Simulation summary

Q: What does GW (G₀W₀@r²SCAN) give for Sc₂Se₂Te in Immm, orthorhombic (+1% biaxial strain parallel to (100))?
A: The computed smallest valence-to-conduction band gap at the same k-point is 2.508 eV.

Task: estimate the HSE06 result for IrPt₄ in I4/m, tetragonal ([110] axis strained uniaxially by -1%).
Answer: computed E_g 0.00 eV

Q: What does RPA@r²SCAN give for InPd₂Cu in Fm3̄m, cubic?
A: The enthalpy of formation is -0.48 eV atom⁻¹.

Q: What does MACE-MPA-0 (machine-learned potential) give for BaSrGe₂O₆ in Fm3̄m, cubic (remark: without LO-TO splitting)?
A: The maximum zone-center phonon frequency (no LO-TO splitting) is 658 cm⁻¹.

Q: What does BEEF-vdW give for hexagonal close-packed lead (relaxed from hcp)?
A: The density of states within about 0.2 eV of the Fermi energy is 0.610 states/eV per atom and the Fermi-surface average of v_F is 10.58 10⁵ m/s.

Q: What does PBEsol give for Ca₆Cu₂AuBi₃ in Immm, orthorhombic?
A: The polycrystalline transverse sound velocity is 2.016 km/s and the θ_D from elastic constants is 225.6 K.

Q: What does HSE06 give for VNb4 in R-3m?
A: The computed E_g is 0.00 eV.

Task: estimate the PBEsol result for In₆P₅As in P4̄m2, tetragonal.
Answer: lowest zone-center optical phonon frequency (negative if imaginary) 42.73 cm⁻¹, directionally averaged lattice thermal conductivity κ_L at 300 K 30.47 W/mK, lattice thermal conductivity perpendicular to the c axis at 300 K 33.30 W/mK and mean κ_lat of the monoisotopic crystal at T = 300 K 30.60 W/mK

Q: What does HSE06 give for Ba₂SrAs₂ in P3̄m1, trigonal (-1.5% biaxial strain parallel to (0001)) (remark: without LO-TO splitting)?
A: The maximum zone-center phonon frequency (no LO-TO splitting) is 149 cm⁻¹.

Task: estimate the r2SCAN result for Ti₂Al in P6₃/mmc, hexagonal (remark: without LO-TO splitting).
Answer: maximum zone-center phonon frequency (no LO-TO splitting) 364 cm⁻¹

Task: estimate the GLLB-SC result for Mg2BeZnSe4 in I-42m.
Answer: electron effective mass 0.22 m_e

Task: estimate the BEEF-vdW result for MgBeCu₂F₈ in P1̄, triclinic.
Answer: enthalpy of formation -2.45 eV atom⁻¹

Q: What does TM give for NbVW in P3m1, trigonal?
A: The density of states within about 0.2 eV of the Fermi energy is 1.139 states/eV per atom and the Fermi-surface average of v_F is 3.740 10⁵ m/s.

Task: estimate the LDA result for V₂Os₃ in I4/mmm, tetragonal.
Answer: density of states within about 0.4 eV of the Fermi energy 0.866 states/eV per atom

Q: What does HSE06 give for calcium tungstate in P2/c, monoclinic (remark: doubtful: it includes the strain energy of another functional's geometry)?
A: The E − E(I41/a) is 18.09 meV/atom.

Q: What does LDA give for Ag₃BiS₄ in I4̄2m, tetragonal (remark: doubtful: it includes the strain energy of another functional's geometry)?
A: The enthalpy of formation is -0.07 eV atom⁻¹.

Task: estimate the PBEsol result for Rb₂InBiBr₅Cl in P1, triclinic (remark: doubtful).
Answer: one-third of the trace of the high-frequency dielectric tensor 5.070 and directionally averaged long-wavelength refractive index 2.252

Q: What does PBEsol give for Cd₂GeSiAs₄ in I4̄, tetragonal (external pressure of 6 GPa)?
A: The lowest zone-center optical phonon frequency (negative if imaginary) is 25.06 cm⁻¹.

Q: What does r2SCAN give for Ca₂CdO₃ in P3̄m1, trigonal?
A: The lowest zone-center optical phonon frequency (negative if imaginary) is 110.1 cm⁻¹, the one-third of the trace of the high-frequency dielectric tensor is 3.991, the directionally averaged long-wavelength refractive index is 1.998 and the refractive index difference n_e − n_o is -0.033.

Q: What does PBEsol give for BaCdH2O2At2 in Cm (remark: without LO-TO splitting)?
A: The maximum zone-center phonon frequency (no LO-TO splitting) is 3575 cm⁻¹.

Q: What does r2SCAN give for Pt₄Pd₄ZnAg in C2/m, monoclinic?
A: The computed E_g is 0.00 eV.

Task: estimate the r2SCAN result for LuSc2AlN4 in R3m.
Answer: crystallographic density D_x 6.516 g/cm³, ⟨d_NN⟩ 2.210 Å, lattice parameter a 3.159 Å, c 30.77 Å and Lu-site bond length averaged over the 6 nearest neighbours 2.301 Å

Task: estimate the r²SCAN+D3(BJ) result for ordered PtSe₁.₅Te₀.₅ in P3m1, trigonal ([11̄00] axis strained uniaxially by +2%) (remark: without LO-TO splitting).
Answer: maximum zone-center phonon frequency (no LO-TO splitting) 220 cm⁻¹

Q: What does HSE06 give for Sr₂AsBr in R3̄m, rhombohedral (+1.2% biaxial strain parallel to (0001))?
A: The computed smallest valence-to-conduction band gap at the same k-point is 2.073 eV.